Simulation summary

rock-salt lead sulphide, antimony-for-sulfur substitution / r2SCAN+rVV10 / Bader charge of the Sb atom (defect charge -1) -0.77 e